crystal & space group & case & functional & remark & result \\
\hline
VNi$_6$In & P4/mmm & - & LDA & doubtful: the average over energy may be far from the value at the Fermi level itself, and can even change the other way & N(E) within ~0.4 eV of E$_F$ 0.694 states/eV per atom \\
In$_8$Bi$_4$Se$_3$S & C222 & - & BEEF-vdW & - & N(E) within ~0.4 eV of E$_F$ 0.336 states/eV per atom \\
ZrTiSi & I4/mmm & (001) slab, 14.7 Å film & HSE12s & doubtful: it includes the strain energy of another functional's geometry & surface energy per unit area 1.84 J/m^2 \\
Ti$_3$Nb$_3$Ir$_2$ & R32 & $\mathrm{Ir_{Ti}}^{×}$, 32-atom cell, from the pure elements & r2SCAN & - & E$_{form}$ -0.30 eV \\
NbW$_3$S$_5$Te$_3$ & P3m1 & $\mathrm{V_{Te}}^{×}$ (site 3 of 3), 36-atom cell & HSE03 & - & N(E) within ~0.4 eV of E$_F$ 0.144 states/eV per atom \\
Ru3IrCu2Al6 & P4/mmm & neutral O interstitial, 48-atom cell & r2SCAN & - & largest displacement of a host atom 0.286 Å \\
Ca2Hg2Zn3S7 & Cm & - & MACE-MPA-0 (machine-learned potential) & - & polycrystalline shear modulus in the Voigt-Reuss-Hill approximation 12.83 GPa; polycrystalline Young's modulus (Hill) 35.37 GPa; maximum phonon frequency at Γ (simulation cell) 313.3 cm⁻¹; Voigt-Reuss-Hill Poisson ratio ν$_{VRH}$ 0.378; polycrystalline longitudinal sound velocity 3.909 km/s; S-wave velocity of the polycrystalline material 1.733 km/s \\
Mg2Pb3GeSn2Se8 & C2/m & - & r2SCAN & - & hole effective mass m$_h$* harmonically averaged over directions 0.107 m_e; mixing energy relative to MgPb$_2$SnSe$_4$ and MgGe$_2$SnSe$_4$ in the Cmmm structure 3.682 meV/atom \\
TiMnS4 & P2/m & sheet, 1 layer & r2SCAN & - & largest on-site spin moment 3.041 μ_B \\
SnPbTi$_2$O$_6$ & I4mm & - & WC & - & incompressibility 85 GPa \\
calcium titanate-type magnesium aluminium oxide & - & - & DD-r²SCANH & - & calculated maximum bandgap in the neighbourhood of the Fermi energy 9.281 eV; calculated HOMO-LUMO energy gap ΔE$_{HL}$ 9.281 eV \\
Ta$_4$Mo$_3$ & C2/m & - & HSE06 & doubtful: it includes the strain energy of another functional's geometry & formation energy per atom -0.20 eV atom⁻¹ \\
Y$_4$Au$_3$Al & Pmm2 & $\mathrm{Cd_{Au}}$ (site 1 of 3), 1 in 12 & vdW-DF-C09 & doubtful: it includes the strain energy of another functional's geometry & energy of substitution 1.09 eV \\
Nb$_2$V$_2$C$_3$ & C2/m & (001) slab, 10.0 Å film & r²SCAN+SOC & - & WF 3.80 eV \\
Au6Cu5In & P2/m & - & r2SCAN & - & formation energy per atom -0.07 eV atom⁻¹ \\
chalcostibite copper antimony disulphide & - & $\mathrm{Ga_{Sb}}$, 1 in 8 & r²SCAN+D3(BJ)+SOC & doubtful: it includes the strain energy of another functional's geometry & energy of substitution -0.56 eV \\
BaMgSiS$_4$ & P2$_1$/m & $\mathrm{V_{Mg}}^{×}$, 28-atom cell & r²SCAN+SOC & - & calculated maximum bandgap in the neighbourhood of the Fermi energy 2.379 eV; calculated HOMO-LUMO energy gap ΔE$_{HL}$ 2.379 eV \\
SrScSb & P4/nmm & Mg substituting for Sc, 1 in 8 & PBEsol & - & energy of substitution 0.65 eV \\
In$_2$AsSb & P4/nmm & - & r²SCAN+D3(BJ)-ATM & - & N(E) within ~0.4 eV of E$_F$ 0.355 states/eV per atom \\
Au$_3$Ag & P6$_3$/mmc & (0001) slab, 4.8 Å film & HSE06 & doubtful & N(E) within ~0.2 eV of E$_F$ 0.176 states/eV per atom \\
silver sesquioxide (Ag$_2$O$_3$) & Fdd2 & $\mathrm{Pd_{Ag}}$, 1 in 12 & HSE06 & - & calculated maximum bandgap in the neighbourhood of the Fermi energy 1.507 eV; calculated HOMO-LUMO energy gap ΔE$_{HL}$ 1.507 eV; total magnetization of the cell 1 μ_B; largest on-site spin moment 0.580 μ_B \\
GaAl$_3$N$_2$As$_2$ & P3m1 & - & HSE06 & - & N(E) within ~0.4 eV of E$_F$ 0.070 states/eV per atom \\
GeSi$_8$C & R3m & - & PBEsol & - & formation energy per atom 0.20 eV atom⁻¹ \\
Cr4SnSe8 & F-43m & neutral Cr vacancy, 26-atom cell & LDA & - & N(E) within ~0.4 eV of E$_F$ 0.324 states/eV per atom; spin polarization ratio near the Fermi energy 71.54 %; total magnetization of the cell 17.29 μ_B; largest on-site spin moment 3.174 μ_B \\